First-principles data

rhombohedral sodium diselenide (NaSe) (R3m) | GW (G0W0@HSE06) | computed E_gap: 2.45 eV
Ag2AuCoO4 (Pm), on the lattice of Na2AuCoO4 | PBEsol | highest Γ-point phonon frequency of the simulation cell: 601.7 cm-1 | largest local magnetic moment (spin contribution): 1.408 μ_B
HfTi5N6 (P4/mmm) | LDA | density of states within about 0.4 eV of the Fermi energy: 0.396 states/eV per atom
TaSiC2 (P63mc) | PBEsol | density of states within about 0.2 eV of the Fermi energy: 0.342 states/eV per atom | G_VRH: 102.1 GPa | polycrystalline Young's modulus (Hill): 263.2 GPa | elastic stiffness constant C11: 393.7 GPa | elastic stiffness constant C12: 119.9 GPa | elastic stiffness constant C13: 123.5 GPa